NbMo2S3Se3 in P3m1, -0.5% uniaxial strain along [1-100] by rev-vdW-DF2 => density of states within about 0.2 eV of the Fermi level 0.316 states/eV per atom, energy relative to the unstrained cell 0.287 meV/atom, uniaxial stress, positive in tension -0.837 GPa